Computed values

[r2SCAN+rVV10] Y3ZrO (space group Pm-3m): largest atomic moment = 1.20 μB, magnetisation = 0.00 T, size of the spin polarisation at Fermi level = 0.00 %, lead of parallel spins over the best other order = -116 meV per magnetic atom
[r2SCAN] NiGa8Sn7F40 (space group P1) (remark: the magnetic order is undecided): largest atomic moment = 1.69 μB, magnetisation = 0.03 T, lead of parallel spins over the best other order = 0.0 meV per magnetic atom
[r2SCAN] Ti3Pd2 (space group P4/mmm) (remark: the magnetic order is undecided): largest atomic moment = 0.68 μB, magnetisation = 0.08 T, size of the spin polarisation at Fermi level = 2 %, lead of parallel spins over the best other order = -7 meV per magnetic atom
[r2SCAN0] Ba8MnZr7O24 (space group Pm-3m): largest atomic moment = 2.81 μB, magnetisation = 0.00 T